First-principles data

Ba₅As₄ (space group Cmce) by r²SCAN+rVV10 → electron effective mass me* along the b direction 1.4 m_0, effective mass of electrons along the crystallographic c axis 1.8 m_0, electron m* (∥ a) 9.5 m_0
Cs4ZnGe2O7 (space group P-1) by r2SCAN → me* (17° from [111]) 0.39 m_0, electron effective mass at 17° from the c axis 0.45 m_0, me* (14° from [11̄0]) 0.52 m_0
BiSI (bismuth sulfide iodide) (space group P2₁/m) by r²SCAN+rVV10 → electron effective mass me* along the b direction 0.21 m_0, electron effective mass in a direction tilted 13 degrees from the a axis 0.28 m_0, electron effective mass at 13° from the normal to the ab plane 1.4 m_0
KLiCdH₄ (space group P6₃) by r2SCAN → mn* parallel to the (001) plane 0.90 m_0, effective mass of electrons along the crystallographic c axis 2.2 m_0
Na₂CaNpBr₈ (space group P2/m) by r²SCAN+rVV10 → electron effective mass me* along the b direction 6.8 m_0, me* (16° from [101]) 26 m_0
Cs₂Rb₂OCl₂ (space group I4/mmm) by r²SCAN+rVV10 → mn* parallel to the (001) plane 0.44 m_0, effective mass of electrons along the crystallographic c axis 0.54 m_0
LaIn₃Se₆ (space group P2₁/m) by r²SCAN+rVV10 → me* (4° from [101̄]) 0.11 m_0, electron effective mass me* along the b direction 0.13 m_0, me* (2° from [101]) 0.18 m_0
MgWF6 (space group R-3) by r²SCAN+U → effective mass of electrons along the crystallographic c axis 20 m_0
RbNd₂CuS₄ (space group Cmcm) by r2SCAN → electron m* (∥ a) 0.32 m_0, electron effective mass me* along the b direction 0.91 m_0, effective mass of electrons along the crystallographic c axis 2.2 m_0
C₆H₁₀O₆ (space group C2) by r²SCAN+rVV10 → electron effective mass me* along the b direction 8.4 m_0, electron effective mass at 10° from the c axis 18 m_0
La₂PdO₄ (space group Cmce) by r2SCAN → electron effective mass me* along the b direction 1.3 m_0, effective mass of electrons along the crystallographic c axis 1.3 m_0
Li₆Gd₂UN₆ (space group P3̄1m) by r2SCAN → mn* parallel to the (001) plane 3.4 m_0, effective mass of electrons along the crystallographic c axis 3.3 m_0
KZn₂Cl₅ (space group P2₁/m) by r²SCAN+rVV10 → me* (9° from [101̄]) 0.43 m_0, electron effective mass me* along the b direction 0.45 m_0, me* (18° from [101]) 0.52 m_0
C32H28Cu2N4O12 (space group P-1) by r²SCAN+rVV10 → me* (14° from [101̄]) 22 m_0
Tl₄VBr₇ (space group C2/m) by r²SCAN+U+rVV10 → effective mass of electrons along the crystallographic c axis 13 m_0, electron effective mass me* along the b direction 38 m_0
Rb₂Li₂TiSe₄ (space group P4₂/mcm) by r²SCAN+rVV10 → mn* parallel to the (001) plane 2.0 m_0, effective mass of electrons along the crystallographic c axis 3.2 m_0